Simulation summary

We ran LDA on Zn4InAlO7 (space group P63/mmc) and found that its calculated band gap is 1.41 eV.